Computed values

Crystal	Symmetry	System	Method	Electron effective mass [electron masses]
AlAsSiS	P3m1	+0.5% biaxial strain in the (0001) plane	LAK	0.57